At the DFT code (PBEsol) level, AlN: AlN with 1 C, 1 Sc and 3 H added, and 1 Al removed, structure 70b07b shows an energy from the start of -0.69 eV.
At the RPBE level, the Rh4P3Te5 (10-11) surface (R3) shows an adsorption energy of CH3 by RPBE of 0.37 eV.
According to r2SCAN+rVV10, the ThNi3Al2 (1 3 0) surface (Cmmm) (NM calculation) has a surface energy of 1.97 J/m2.
At the DFT (PBE) level, the (001) surface of ZrTe (P4/nmm) shows a surface energy of 0.05 J/m2.
At the DFT code (PBEsol) level, Si: the Si(001) surface with 1 C, 2 F and 1 H added, and 1 Si removed, structure ec4532 shows an energy from the start of -7.10 eV.
According to r2SCAN+rVV10, Li5Pd8Pb3 (Pm-3m) has an energy of formation of -0.42 eV/atom.
At the r2SCAN meta-GGA level, NiGeSb (P21/c) shows an energy of formation of -0.14 eV/atom.
At the r2SCAN+rVV10 level, CsBaGaTe3 (Cmcm) shows a density of 4.73 g/cm³, an energy above competing phases of 84 meV/atom and a cohesive energy of 3.48 eV/atom.
According to VASP (PBE+U), the Ba-doped Ga24In12N36 layer with a thickness of 30 nm has a level above the valence edge of 0.9872 eV, a barrier to electron capture of 0.228 eV, a log10 of the SRH lifetime of -7.19 s and a log10 of the internal quantum efficiency at 10 A/cm² of 1.27 %.
According to r2SCAN meta-GGA, Cs2MgF4 (I4/mmm) has a hole self-trapping energy of 1.38 eV and a depth of the self-trapped hole's level of 3.90 eV.
According to r2SCAN+rVV10, UO2Br2 (Pmna) has a density of 5.67 g/cm³, an energy above competing phases of 53 meV/atom and a cohesive energy of 5.25 eV/atom.
According to HSE06 hybrid DFT, Ba5Nb2O10 (C2221) has a computed least direct gap of 4.34 eV.
According to derived from a search for surface states (r2SCAN), Rb2PtI4Cl2 (I4/mmm) has a share of the crystal's semilocal gap that the face keeps of 98 %.
According to r2SCAN meta-GGA, Mg3Ni7B2 (R-3m) has a density of 6.02 g/cm³, an energy above competing phases of -18 meV/atom, a cohesive energy of 4.47 eV/atom and a states at Fermi level of 0.44 per eV per atom.
According to GW (G₀W₀@r2SCAN), AlOCl (Pmmn) has a computed band gap of 9.17 eV.
According to HSE06 hybrid DFT, Tl5Se2Br (I4/mcm) has a computed least direct gap of 0.52 eV.